DFT results

Within PBEsol, ZnGa₅ (Cmmm, No. 65) is found to have a density of states within about 0.2 eV of the Fermi energy of 0.346 states/eV per atom. pyrite-type MgSe₂ was studied in PBEsol, where its volume per atom equals 22 Å³/atom. IrCo4Ni3 (C2/m) was studied in PBEsol, where its magnetic moment per atom equals 1.1 μ_B/atom. Within optPBE-vdW, In5AlP4Sb2 (Cm) (-0.5% uniaxial strain along [010]) is found to have an elastic strain energy of 0.168 meV/atom and a uniaxial stress σ (positive in tension) of -0.363 GPa. hexagonal WC was studied in BLYP, where its density of states within about 0.2 eV of the Fermi energy equals 0.159 states/eV per atom. Within PBEsol+DMFT, BaAg₂MnS₄ (I222, No. 23) (+1.5% shear deformation between [001] and [100]) is found to have a largest lasting magnetic moment of any d shell in the paramagnetic regime of 3.307 Bohr magnetons and a largest unscreened (instantaneous) d-shell local moment of 3.533 Bohr magnetons. XeF3 (P21/c) was studied in HISS+SOC (remark: doubtful), where its electron effective mass equals 4.11 m_e. C₁₀H₅ClF₂N₂OS (P1̄, No. 2) was studied in LDA, where its calculated electronic band gap equals 2.6 eV. AgPtAu₆ (I4/mmm, No. 139) (biaxially strained by +2.25% in the (110) plane) was studied in r²SCAN, where its strain perpendicular to the (110) plane equals -3.089 %. Within LDA+SOC, Sc3As2Se (P-3m1) is found to have a density of states within about 0.2 eV of the Fermi energy of 0.301 states/eV per atom. Within r²SCAN+rVV10, C₁₁H₈BrN₃O (P1̄, No. 2) (at 4 gigapascals) (remark: doubtful) is found to have an electron effective mass of 2.33 m_e. Within PBEsol, Er₃GaO (Pm3̄m, No. 221) is found to have a volume per atom of 20 Å³/atom. CsAuTeSe2 (C2/c) was studied in PBEsol+D3, where its E_form equals -0.4 eV/atom. Sc₄TiNi₅ (P4/mmm, No. 123) was studied in MACE-MPA-0 (machine-learned potential), where its volume per atom equals 16 Å³/atom. FeCoPd4Ni10 (C2/m) (+0.5% uniaxial strain along [010]) was studied in EAM (force field), where its elastic strain energy equals 0.137 meV/atom and its uniaxial stress σ (positive in tension) equals 0.714 GPa. PtPd₄Ag₃Au (Imm2, No. 44) was studied in EAM (force field), where its volume per atom equals 16 Å³/atom. ordered CdS₀.₂₅Se₀.₅Te₀.₂₅ (P4/mmm, No. 123) was studied in r²SCAN, where its volume per atom equals 24 Å³/atom. Ti₃Co₂Cu (P3̄m1, No. 164) was studied in LAK (remark: doubtful: it includes the strain energy of another functional's geometry), where its E_form equals -0.2 eV/atom. CeSb₅ (C2/m, No. 12) was studied in r²SCAN, where its density of states within about 0.4 eV of the Fermi energy equals 1.021 states/eV per atom. Within HSEsol, Ir3Co4 (R3m) (+2% uniaxial strain along [1-100], other dimensions held) is found to have a density of states within about 0.2 eV of the Fermi energy of 0.423 states/eV per atom, a spin polarization near EF of -14.69 % and a largest local magnetic moment (spin contribution) of 2.211 Bohr magnetons. Zr₈NiPtGa₂ (P422, No. 89) was studied in HSE06, where its density of states within about 0.4 eV of the Fermi energy equals 0.903 states/eV per atom. Within r²SCAN, ordered HfSn₀.₅Si₀.₅O₄ (Imm2, No. 44) is found to have a volume per atom of 11 Å³/atom. Within PBEsol, VHf₂TaSi₄ (Pmmm, No. 47) is found to have an E_form of -0.4 eV/atom. zircon-type GdVO₄ was studied in HSE06, where its calculated electronic band gap equals 4.4 eV.